With PET-MAD-S 1.6 (machine-learned potential), we obtain for the Rb2LiRhCl6(10-10) surface in P-3m1 (17.9 Å thick) a γ_surf of 0.15 J m-2.
Calculations on the (111) surface of NiSi2 in Fm-3m (15.6 Å film) with DFT (LDA) (remark: doubtful: it includes the strain energy of another functional's geometry) yield a γ_surf of 1.34 J m-2.
With DFT (LDA), we obtain for the Ni2B(100) surface in I4/mcm (7.4 Å thick) a γ_surf of 3.39 J m-2.
Calculations on the zinc-blende CdS(110) surface in F-43m (8.4 Å thick) with rSCAN (remark: doubtful: it includes the strain energy of another functional's geometry) yield a γ_surf of 0.44 J m-2.
Calculations on the (010) surface of WMo in Cmmm (4.4 Å film) with MACE-MPA-0 (machine-learned potential) yield a γ_surf of 2.83 J m-2.
Calculations on the Cd2SSe(11-20) surface in P3m1 (6.3 Å thick) with DFT-PBEsol yield a γ_surf of 0.37 J m-2.
With PET-OMAD-S (machine-learned potential), we obtain for the (001) surface of HfZrN2 in I41/amd (6.8 Å film) a γ_surf of 1.42 J m-2.
With DFT-PBEsol, we obtain for the CsCl-type NiAl(110) surface (6.1 Å thick) (remark: doubtful: it includes the strain energy of another functional's geometry) a γ_surf of 1.85 J m-2.
Calculations on the LaB12(001) surface in Fm-3m (3.8 Å thick) with DFT-PBE yield a γ_surf of 3.14 J m-2.
With DFT-PBEsol, we obtain for the Ag2CuSn(100) surface in Pmmn (4.7 Å thick) (remark: doubtful: it includes the strain energy of another functional's geometry) a γ_surf of 0.90 J m-2.
Calculations on the AuInSn(001) surface in C2/m (17.4 Å thick) with DFT-r2SCAN yield a γ_surf of 0.38 J m-2.
With DFT (LDA), we obtain for the tetragonal WSi2(001) surface in I4/mmm (3.9 Å thick) (remark: doubtful: it includes the strain energy of another functional's geometry) a γ_surf of 2.73 J m-2.